| compound | space group | functional | bulk modulus B [GPa] |
|---|---|---|---|
| Hf2 O3 Te1 | No. 29 | r2SCAN+rVV10 | 77 |
| Ba5 Ge3 | No. 140 | r²SCAN | 25 |
| N8 Sc5 Ti3 | No. 166 | r²SCAN | 243 |
| Fe1 Li1 O7 Sb2 | No. 52 | r2SCAN+U | 161 |
| Ag3 Ga1 Sc4 | No. 123 | r²SCAN | 89 |
| Ga3 Ir1 Ni1 | No. 156 | r²SCAN | 156 |
| Ag12 Mo4 O17 | No. 10 | r2SCAN+U | 70 |
| Na1 Nb2 O5 | No. 63 | r²SCAN | 143 |